DFT results

PBEsol run on Au₃Ag (space group Pmm2), at 1.5 GPa finished: electronic density of states near the Fermi level (within about 0.2 eV) = 0.334 states/eV per atom, average electron speed at the Fermi level = 9.982 10⁵ m/s
vdW-DF3-opt2 run on Ca2Os2Ge2C (space group C2/m), +3.6% shear strain between [010] and [001] finished: electronic density of states near the Fermi level (within about 0.2 eV) = 0.351 states/eV per atom, E_strained − E_unstrained = 3.977 meV per atom, tangential stress = 1.966 GPa